TiW2NbSe8 (space group P-6m2), Nb_W^{0} center, 36-atom cell, from the pure elements | rVV10 | formation energy -1.03 eV
Pt3In7 (space group Im-3m), Ti_In center (4-fold site), 1 in 28 | HSE12s | density of states within about 0.4 eV of the Fermi level 0.268 states/eV per atom
Ca3Ag2Zn (space group P4/mmm), (101) surface, 3.4 Å film | LDA (remark: doubtful) | density of states within about 0.2 eV of the Fermi level 0.860 states/eV per atom
Co2PdNi3 (space group C2/m) | r2SCAN+rVV10 | density of states within about 0.2 eV of the Fermi level 0.942 states/eV per atom | spin polarisation near the Fermi level -72.30 % | largest spin moment on one atom 2.020 μB
SrRu2Ge2 (space group Fddd), (001) surface plane, 9.7 Å film | LDA | density of states within about 0.2 eV of the Fermi level 0.570 states/eV per atom
WMn4Ru (space group F-43m), Mo substituting for W, 1 in 4 | MS1 (remark: doubtful: it includes the strain energy of another functional's geometry) | substitution energy 0.06 eV
ordered BiOCl0.5Br0.5, Vac_Br^{0} center in a sheet, under -2% of biaxial strain in its plane, 24-atom cell | MS2 (remark: doubtful: the moment doesn't fit the electron count, so bands are partly filled on this k-mesh) | net spin moment of the cell 0.778 μB | largest spin moment on one atom 0.049 μB
SnHgS2 (space group P-1), (001) surface, 9.2 Å film | PBEsol | surface energy 0.49 J/m²
CoNi3 (space group R-3m) | PBEsol | bulk modulus 234 GPa
Hf2ZrNbN4 (space group R-3m) | PET-OMat-S (machine-learned potential) | volume 11.6 Å³ per atom
Pt2Cu3Al4 (space group P2/m), B_i^{0} center, 36-atom cell | HSE06 | density of states within about 0.4 eV of the Fermi level 0.288 states/eV per atom
Ti5Te (space group Cmmm), (100) surface plane, 6.0 Å film | HSE06 | work function 3.83 eV
MgPd4Ag4 (space group I4/mmm) | r2SCAN | density of states within about 0.4 eV of the Fermi level 0.357 states/eV per atom
Ni3Sn-type Ni3In, Y_In center, 1 in 6 | PBEsol | density of states within about 0.4 eV of the Fermi level 1.143 states/eV per atom | net spin moment of the cell 2.465 μB | largest spin moment on one atom 0.164 μB
cadmium(II) selenide (space group P4_2/mnm), (110) surface plane, 7.9 Å film | HISS | calculated band gap 2.74 eV; vs lab value: bulk CdSe (P63mc): band gap = 1.7 eV (300 K)
FeRuPd2Ni4B4 (space group Amm2) | PBEsol | volume 9.7 Å³ per atom
CsCl-type IrAl, Pb_Al center, 3.12% Pb | HSE06 | density of states within about 0.4 eV of the Fermi level 0.271 states/eV per atom
Zr5Ge3O (space group P6_3/mcm), Vac_Zr^{0} center (8-fold site), 36-atom cell, from the pure elements | PBEsol | formation energy 2.69 eV
CaLa2Ag6 (space group P6/mmm) | PET-OMat-S (machine-learned potential) (remark: without LO-TO splitting) | highest zone-center phonon 156 cm⁻¹
LiHfRhPb (space group F-43m) | WC | calculated band gap 1.26 eV
YNiP2 (space group I-4m2) | MACE-MPA-0 (machine-learned potential) (remark: without LO-TO splitting) | highest zone-center phonon 375 cm⁻¹
La2Sn5 (space group P2/m), Ba_La center (12-fold site), 1 in 8 | r2SCAN (remark: doubtful) | substitution energy 0.93 eV
U4Te3O4 (space group I4/mmm) | MS-B86bl (remark: doubtful) | density of states within about 0.4 eV of the Fermi level 1.736 states/eV per atom | spin polarisation near the Fermi level 98.35 %
RhAu3Cu4 (space group C2/m), (100) surface, 6.0 Å film | PBEsol (remark: doubtful) | density of states within about 0.2 eV of the Fermi level 0.485 states/eV per atom
MgZrRhAl (space group F-43m), neutral Rh-on-Mg antisite, 32-atom cell | PBEsol+D3(BJ)-ATM (remark: doubtful) | net spin moment of the cell 0.333 μB | largest spin moment on one atom 0.115 μB
ordered YTe0.5Se0.5 (space group P4mm), Br_Te center, 1 in 8 | HSE06 | substitution energy 0.69 eV
cobalt monosilicide (space group P2_1/c), Mn_Co center, 1 in 16 | PET-OMat-S (machine-learned potential) | substitution energy 0.42 eV
Y4ZnGa3 (space group Imm2), (100) surface plane, 9.9 Å film | r2SCAN | surface energy 1.29 J/m²
Sc6AsS5 (space group C2/m) | r2SCAN | density of states within about 0.4 eV of the Fermi level 0.492 states/eV per atom | shear modulus (Hill average) 61.04 GPa | Young's modulus (Hill average) 152.8 GPa | Poisson's ratio (Hill average) 0.251 | longitudinal speed of sound in a polycrystal 6.911 km/s | transverse speed of sound in a polycrystal 3.983 km/s
ordered In0.625Ga0.375P0.375As0.625 (space group Pmm2), Vac_In^{0} center (next to 3 As and 1 P), 32-atom cell | HSE06 | calculated widest gap near the Fermi level 0.661 eV | calculated gap between filled and empty levels 0.000 eV
V3Fe2 (space group P4/mmm) | r2SCAN (remark: doubtful) | volume 12.7 Å³ per atom
Rh2B (space group Pnma), (010) surface plane, 3.8 Å film | SG4 | calculated band gap 0.00 eV